rock-salt KBr: calculated and measured properties

TO phonon: expt.: 120 cm⁻¹ (NaCl structure, 90 K, inelastic neutron scattering); 113 cm⁻¹ (rock-salt, single crystal, from assignment of second-order Raman spectra); 116 cm⁻¹ (single crystal); 113.6 cm⁻¹ (300 K) | calculated: revPBE 84 cm⁻¹; r²SCAN+rVV10 125 cm⁻¹; LDA 130 cm⁻¹; PBE0 105 cm⁻¹; BLYP 92.2 cm⁻¹; r2SCAN 116 cm⁻¹; PBE 100 cm⁻¹; HSE06 105 cm⁻¹; vdW-DF3-opt2 122 cm⁻¹; revPBE+D3 114 cm⁻¹; vdW-DF2 116 cm⁻¹; r²SCANh 116 cm⁻¹; PBEsol 112 cm⁻¹; AM05 97.9 cm⁻¹
Bulk modulus: expt.: 14.8 GPa; 15.39 GPa (NaCl structure, 298 K, from single-crystal elastic constants); 15 GPa | calculated: RPA, on the r²SCAN+rVV10 structure 17.5 GPa; PBE0 14.3 GPa; PBE 13.51 GPa; BEEF-vdW 14 GPa; HSE06 14.3 GPa; r²SCAN+D4 16.6 GPa; r2SCAN 16.05 GPa; optB88-vdW 17.1 GPa; rVV10 17.8 GPa; LDA 20.3 GPa; RPBE 10.6 GPa; AM05 12.8 GPa; r²SCANh 15.9 GPa; PET-OMAD, Reuss's bound at 300 K, on a structure that the potential relaxed and DFT didn't 12.3 GPa
Debye temperature: expt.: 177 K (rock salt); 171 K (calorimetric); 179 K (298 K, from elastic constants, from room-temperature elastic constants); 172 K (NaCl structure, 298 K, from elastic constants) | calculated: HSE06 172 K; LDA 185.4 K; PBEsol 172.5 K; r²SCAN+D4 173 K; revTPSS 163 K; optB88-vdW 171 K; PBE 167.1 K; revPBE 155 K; AM05 163 K; PBE0 172 K; RPBE 155 K; r2SCAN 178.3 K; vdW-DF3-opt2 172 K; r²SCAN0 179 K
Grüneisen parameter at 300 K: expt.: 1.43 (adiabatic decompression); 1.49 (high-temperature limit, thermal expansion data); 1.46 (NaCl structure, thermodynamic) | calculated: PBE 1.636; PBEsol 1.598; r2SCAN 1.507; LDA 1.543; PET-OMAD-S (machine-learned potential) 1.635
Band gap: expt.: 7.3 eV (300 K); 7.4 eV | calculated: r2SCAN 5.07 eV; PBE0, on the r²SCAN+rVV10 structure 6.40 eV; LDA 4.31 eV; HSE06+D3 5.76 eV; PBE 4.32 eV; vdW-DF3-opt2 4.27 eV; GW (G0W0@r²SCAN) 6.95 eV; GW (G0W0@PBEsol) 7.04 eV; HSE06 5.55 eV; PBE0 6.28 eV; PBEsol 4.33 eV; optB86b-vdW 4.40 eV; mTASK 9.44 eV; GW (G0W0@HSE06) 7.39 eV
Shear modulus: expt.: 7.9 GPa | calculated: r²SCAN+D3 9.15 GPa; HSE06 7.97 GPa; LDA 9.69 GPa; TPSS 7.07 GPa; PBE0 7.97 GPa; MS2 8.53 GPa; AM05 7.4 GPa; B3LYP 7.75 GPa; BLYP 7.15 GPa; PBEsol 8.16 GPa; PBE+D3 8.36 GPa; r2SCAN 8.67 GPa; PBE 7.51 GPa; PBE+D3(BJ) 8.39 GPa
C11: expt.: 34 GPa (single crystal, 298 K) | calculated: revPBE+D3 37.5 GPa; SevenNet-0 (machine-learned potential) 20.14 GPa; LDA 50.33 GPa; HSE06 32.7 GPa; r²SCANh 38.4 GPa; HSEsol 37.8 GPa; PBE+D3(BJ) 40.18 GPa; r2SCAN 39.08 GPa; PBE0 32.7 GPa; TPSS 26.88 GPa; PBE 30.44 GPa; PBEsol 36.97 GPa; vdW-DF2 39.5 GPa; BEEF-vdW 32.9 GPa
C12: expt.: 5.8 GPa (cubic, single crystal, 298 K); 6 GPa (single crystal, diffuse X-ray scattering) | calculated: r²SCAN0 4.7 GPa; HSE06 5.1 GPa; LDA 5.3 GPa; r2SCAN 4.57 GPa; rev-vdW-DF2 3.8 GPa; PBEsol 4.8 GPa; r²SCAN+D4 4.4 GPa; vdW-DF2 4.4 GPa; PBE0 5.1 GPa; revPBE+D3 2.8 GPa; rVV10 4.4 GPa; PBE 5.06 GPa; r²SCAN+D3 4.2 GPa; B3LYP 5.2 GPa